Simulation summary

Formula; Space group; Method; Result
RuCa3N3; P6_3/m, hexagonal; r²SCAN; "minimum ruthenium–nitrogen bond distance d_min 1.87 Å; minimum calcium–nitrogen bond distance d_min 2.46 Å"
InZrSc2N; P4/mmm, tetragonal; r²SCAN; "minimum scandium–nitrogen bond distance d_min 2.23 Å; minimum zirconium–nitrogen bond distance d_min 2.25 Å; minimum zirconium–indium bond distance d_min 3.15 Å"
CuN4H12I4; C2/m; r²SCAN+rVV10; "minimum nitrogen–hydrogen bond distance d_min 1.02 Å; minimum copper–nitrogen bond distance d_min 2.02 Å; minimum hydrogen–iodine bond distance d_min 2.74 Å"
GaTiSbO6; P42nm; r²SCAN; "minimum titanium–oxygen bond distance d_min 1.94 Å; minimum gallium–oxygen bond distance d_min 1.98 Å; minimum antimony–oxygen bond distance d_min 1.98 Å"
CoTb7I12; R-3, rhombohedral; r²SCAN+rVV10; "minimum terbium–cobalt bond distance d_min 2.60 Å; minimum terbium–iodine bond distance d_min 3.03 Å"
MoTaMnO6; P4_2nm, tetragonal; r²SCAN+U; "minimum molybdenum–oxygen bond distance d_min 1.91 Å; minimum tantalum–oxygen bond distance d_min 1.95 Å; minimum manganese–oxygen bond distance d_min 2.07 Å"
Ni4TiHf2As4; Pm, monoclinic; r²SCAN; "minimum nickel–arsenic bond distance d_min 2.36 Å; minimum titanium–arsenic bond distance d_min 2.49 Å; minimum hafnium–arsenic bond distance d_min 2.71 Å"
NaCd2GaF8; Cmmm; r²SCAN; "minimum gallium–fluorine bond distance d_min 1.88 Å; minimum sodium–fluorine bond distance d_min 2.14 Å; minimum cadmium–fluorine bond distance d_min 2.18 Å"